Computed values

Crystal; System; Theory; Remark; Site-to-site jump distance across the barrier [Å]; Largest net host-atom displacement for the hop across the barrier [Å]; Em of that single hop from its higher-energy site (coarser settings) [eV]; Energy barrier for that single jump from its lower-energy side at coarser settings [eV]
amorphous Sc2O3; one Ne atom, at one cell's bottleneck, in a ring of 4 Sc and 4 O atoms, centred 1.92 Å from the nearest atom of the undisturbed glass, closest contact Ne to O 2.16 Å; r2SCAN+rVV10; a learned potential made the glass; 3.8; 0.5; 0.89; 1.27
non-crystalline Zr₂Al₂O₇; one Ne atom, at one cell's bottleneck, in a ring of 2 Al, 3 Zr and 5 O atoms, centred 1.5 Å from the nearest atom of the undisturbed glass, closest contact Ne to O 2.22 Å; r2SCAN+rVV10; "a learned potential made the glass; bonds of the glass change"; 4.7; 0.5; 1.53; 2.09
non-crystalline SiOₓ of composition x = 1.5 (Si₄₄O₆₆ cell); one NH3 molecule, at one cell's bottleneck, in a ring of 9 Si and 6 O atoms, centred 1.85 Å from the nearest atom of the undisturbed glass, closest contact H to O 1.90 Å; r2SCAN+rVV10; "the glass is a bond-switching model; for the intact gas, which may also react with the glass"; 2.8; 0.9; 0.30; 0.94
amorphous SiO2 of ordinary density, built by bond switching; one HF molecule, at one cell's bottleneck, in a ring of 8 Si and 8 O atoms, centred 2.02 Å from the nearest atom of the undisturbed glass, closest contact H to O 1.50 Å; r2SCAN+rVV10; the glass is a bond-switching model; 2.9; 0.5; 0.09; 0.58
non-crystalline MgSiO₃; one triplet O2 molecule, at one cell's bottleneck, in a ring of 1 Mg, 4 Si and 5 O atoms, centred 1.8 Å from the nearest atom of the undisturbed glass, closest contact O to Mg 2.14 Å; r2SCAN+rVV10; "a learned potential made the glass; the search can miss sites where the gas takes an electron or reacts; a lower path may be missing"; 6.3; 0.4; 2.65; 2.84